Within DFT (PBEsol), Y$_2$ZnCo$_3$ (R-3m) is found to have a volumetric mass density of 7.652 g/cm3, a mean NN distance of 2.647 Å, a unit-cell parameter a of 5.103 Å, a cell parameter along the c axis of 12.12 Å and an average distance from the Co site to its 6 nearest neighbors of 2.534 Å. Within DFT (PBEsol), InGaAl₄Sb₆ (P3m1) is found to have a cell volume per atom of 29.9 A^3/atom. VF$_2$Cl$_2$ (P2/c) was studied in rVV10, where its computed energy gap equals 0.00 eV. Within PET-OMAD-S (machine-learned potential), Hg$_2$STe (I-42d) is found to have a cell volume per atom of 29.6 A^3/atom. CaNi3ZnAl (P2/m) was studied in BLYP, where its cell volume per atom equals 15.6 A^3/atom. Within hybrid DFT (HSE06), Ti$_4$ZrN$_4$ (I4/m) ((001) biaxial strain, ε = -3%) (remark: doubtful: the average over energy may be far from the value at the Fermi level itself, and can even change the other way) is found to have a DOS near E$_F$ (about ±0.2 eV) of 0.393 states/eV per atom. Li$_5$Cu (P4/mmm) (in the Ag$_5$Cu lattice) was studied in DFT (PBEsol), where its lowest zone-centre optic mode frequency (negative when imaginary) equals 85.84 1/cm. Within rev-vdW-DF2, Sn$_3$SSe$_5$ (P3m1) is found to have a bulk modulus of 33 GPa. Within DFT (r2SCAN), Cd$_2$Hg$_3$Zn$_3$Se$_8$ (P3m1) (remark: doubtful: the gap is so narrow that the bands may be inverted) is found to have a hole effective mass (harmonic mean over directions) of 0.123 m_0. Cs$_2$SrRuO$_6$ (Fm-3m) was studied in DFT (r2SCAN), where its computed smallest direct gap equals 0.633 eV. VS2 (Pa-3) was studied in r²SCAN+rVV10, where its cell volume per atom equals 16.9 A^3/atom. Ag$_2$ZnGeSeS$_3$ (Cm) was studied in hybrid DFT (HSE06), where its computed energy gap equals 1.42 eV. Cd$_2$Si$_2$P$_3$As (C2) was studied in DFT (PBEsol), where its cell volume per atom equals 21.5 A^3/atom. Within hybrid DFT (HSE06), La2PtCuN (P4/mmm) is found to have a cell volume per atom of 20.2 A^3/atom. Within SevenNet-l3i5 (machine-learned potential), Y6Zn3Al2Ga (Immm) is found to have a Hill shear modulus of 21.18 GPa, a Young's modulus (Voigt–Reuss–Hill average) of 57.24 GPa, a highest Gamma-point phonon wavenumber of the calculated cell of 223.5 1/cm, a formation energy referenced to the Fm-3m phases of Y$_2$ZnAl and Y$_2$ZnGa of 1.190 meV/atom, a Hill-averaged Poisson ratio of 0.352 and a polycrystalline longitudinal sound velocity of 4.270 km/s. Within DFT (PBEsol), MoRu3Ge2 (P4/mmm) is found to have a cell volume per atom of 13.7 A^3/atom.